HSE06 run on AlAs [P42/mnm] finished: absorption edge at α = 10 μm⁻¹ = 3.475 eV, optical reflectivity at a wavelength of 589 nm = 24.61 %, RI at 589 nm = 2.969, extinction coefficient k at 589 nm = 0.000, RI at 193 nm = 2.074, extinction coefficient k at 193 nm = 2.729; vs observed: AlAs (F-43m): refractive index = 3.2 (300 K)
MACE-MPA-0 (machine-learned potential) run on HfZrTeSe [Pm], superlattice with 1/1 periodicity finished: atomic volume = 22.4 A^3/atom
r2SCAN run on MgCuAgSnTe4 [P2], superlattice with 2/2 periodicity finished: mean Cu–neighbor distance (4 nearest neighbors) = 2.586 Å, mean Ag–neighbor distance (4 nearest neighbors) = 2.772 Å
LAK run on ScTlCu2O4 [P-3m1], superlattice with 1/1 periodicity finished: mean density of states in a window of roughly ±0.4 eV centred on E_F = 0.324 states/eV per atom
HSE06 run on CaCe3Se4 [Cmmm] (remark: doubtful: it includes the strain energy of another functional's geometry) finished: heat of formation = -2.39 eV/atom
r2SCAN run on CdTiAlGa [Pmmm], superlattice with 1/1 periodicity finished: heat of formation = -0.25 eV/atom
TPSS run on MgAuB4 [P6/mmm], superlattice with 1/1 periodicity finished: mean density of states in a window of roughly ±0.4 eV centred on E_F = 0.270 states/eV per atom
PBEsol run on Zr3Cu2In [P4/mmm] finished: mean density of states in a window of roughly ±0.4 eV centred on E_F = 0.850 states/eV per atom
PET-OMat-S (machine-learned potential) run on Y2N [P63mc] finished: heat of formation = -1.13 eV/atom
PET-OMAD-S (machine-learned potential) run on Pb2CdSe3 [Immm] finished: Debye temperature from elastic constants = 179.1 K
AM05 run on La4MgAgPb2 [P4/mmm], superlattice with 1/1 periodicity finished: atomic volume = 29.6 A^3/atom
HSE06 run on InSnCu2 [P-6m2], superlattice with 1/1 periodicity finished: atomic volume = 18.8 A^3/atom